Q: What does ωB97X-D3(BJ) give for gaseous CFClI2 (name: chlorofluorodiiodomethane)?
A: The zero-point energy is 0.262 eV, the ω$_{min}$ (harmonic) is 116 cm-1 and the highest harmonic frequency is 1089 cm-1.

Q: What does ωB97X-D3(BJ) give for gaseous MgI⁻ (singlet, anion of: magnesium monoiodide)?
A: The zero-point energy is 0.013 eV and the vibrational frequency (harmonic) is 211 cm-1.

Task: estimate the ωB97X-D3(BJ) result for gaseous GeMe3(OPh)⁺ (doublet, cation of: trimethyl(phenoxy)germane).
Answer: zero-point energy 5.603 eV

Task: estimate the ωB97X-D3(BJ) result for gaseous SiF2(OiPr) (name: difluoro(isopropoxo)silicon).
Answer: zero-point energy 2.869 eV

Task: estimate the ωB97X-D3(BJ) result for gaseous Co(acac)2⁺ (quintet, cation of: bis(acetylacetonato)cobalt).
Answer: zero-point energy 6.187 eV

Task: estimate the ωB97X-D3(BJ) result for gaseous PHBr⁻ (singlet, anion of: bromohydridophosphorus).
Answer: zero-point energy 0.218 eV

Task: estimate the ωB97X-D3(BJ) result for gaseous TaO2 (name: tantalum dioxide).
Answer: zero-point energy 0.146 eV

Q: What does ωB97X-D3(BJ) give for gaseous Se(OMe)2⁻ (doublet, anion of: dimethoxoselenium)?
A: The zero-point energy is 2.197 eV.

Q: What does ωB97X-D3(BJ) give for gaseous GaH(OH2) (name: aquahydridogallium)?
A: The zero-point energy is 0.779 eV, the ω$_{min}$ (harmonic) is 176 cm-1 and the highest harmonic frequency is 3946 cm-1.

Task: estimate the ωB97X-D3(BJ) result for gaseous MoCpH(CO)3 (name: tricarbonyl(cyclopentadienyl)hydridomolybdenum).
Answer: zero-point energy 3.229 eV

Q: What does ωB97X-D3(BJ) give for gaseous Bi(OMe)⁺ (doublet, cation of: methoxobismuth)?
A: The zero-point energy is 1.125 eV, the ω$_{min}$ (harmonic) is 107 cm-1 and the highest harmonic frequency is 3183 cm-1.

Task: estimate the ωB97X-D3(BJ) result for gaseous Nb(NtBu)(OH)2 (name: (tert-butylimido)dihydroxoniobium).
Answer: zero-point energy 4.154 eV

Task: estimate the ωB97X-D3(BJ) result for gaseous AlMe(SiH3)⁺ (singlet, cation of: methyl(silyl)aluminium).
Answer: zero-point energy 1.646 eV

Task: estimate the ωB97X-D3(BJ) result for gaseous BH2(AsH3)⁺ (singlet, cation of: (arsine)dihydridoboron).
Answer: zero-point energy 1.237 eV, ω$_{min}$ (harmonic) 41 cm-1 and highest harmonic frequency 2830 cm-1

Task: estimate the ωB97X-D3(BJ) result for gaseous TeI4 (name: tellurium tetraiodide).
Answer: zero-point energy 0.070 eV, ω$_{min}$ (harmonic) 38 cm-1 and highest harmonic frequency 238 cm-1

Task: estimate the ωB97X-D3(BJ) result for gaseous MnI⁻ (sextet, anion of: manganese monoiodide).
Answer: zero-point energy 0.004 eV and vibrational frequency (harmonic) 66 cm-1